Computed values

Calculations on an N atom (bonded to 1 N at 1.33 Å and 2 Si at 1.74 to 1.79 Å; 2.6 Å from the defect's centre; 5.2 Å into the amorphous Si3N4 from the interface) at interstitial O (charge +1; spin moment 1 μB; 2.9 Å into the amorphous Si3N4 from the interface) in a stack of SiO2 on Si3N4 with HSE06 (remark: one small model of the interface; atoms move off their sites) yield a q_IAO(N) in the ground state of -0.57 e.
With HSE06, we obtain for an added N atom (bonded to 2 O at 1.17 to 1.28 Å and 1 Si at 1.88 Å; 1.4 Å into the amorphous SiO2 from the interface) at an O vacancy with added N (charge +5; 1.4 Å into the amorphous SiO2 from the interface) in a stack of (100)-oriented orthorhombic Hf0.5Zr0.5O2 on amorphous SiO2 (remark: one small model of the interface; the alloy is an ordered stand-in; includes a wider rearrangement of the stack; atoms move off their sites) a q_IAO(N) in the ground state of 0.35 e.